Calculated properties

compound; system; functional; remark; result
InAs(110) clean surface; reaction Bi (adatom) + As (top layer) → Bi (top layer) + As (adatom) (incorporation of an adatom), surface supercell of 1.57 nm²; r2SCAN+rVV10; not checked against measurements; energy of incorporation, negative when favorable 0.51 eV
clean GaSb(110); reaction Al (adatom) + Ga (top layer) → Al (top layer) + Ga (adatom) (incorporation of an adatom), 1.58 nm² cell; RPBE//r2SCAN+rVV10; not checked against measurements; energy of incorporation, negative when favorable -0.42 eV
bare (110) face of AlAs; reaction Be (adatom) + Al (top layer) → Be (top layer) + Al (adatom) (incorporation of an adatom), simulation cell of area 1.36 nm²; RPBE//r2SCAN+rVV10; not checked against measurements; E_inc, negative when favourable -0.94 eV
clean Si(001)-2×1, strained by −3.0% in its plane; reaction Bi (adatom) + Si (top layer) → Bi (top layer) + Si (adatom) (incorporation of an adatom), 2.22 nm² cell; RPBE//r2SCAN+rVV10; not checked against measurements; energy of incorporation, negative when favorable 0.04 eV
bare (110) face of AlAs; reaction Te (adatom) + As (top layer) → Te (top layer) + As (adatom) (incorporation of an adatom), simulation cell of area 1.36 nm²; RPBE//r2SCAN+rVV10; not checked against measurements; E_inc, negative when favourable 0.02 eV